First-principles data

| crystal | symmetry | theory | magnetic moment per atom [μB/atom] |
|---|---|---|---|
| AgZnF4 | P21/c | r²SCAN | 0.00 |